Within PET-MAD-S 1.6 (machine-learned potential), Li3Ge (space group Fm-3m) (on the lattice of Li3Pb) is found to have a K_0 of 14 GPa.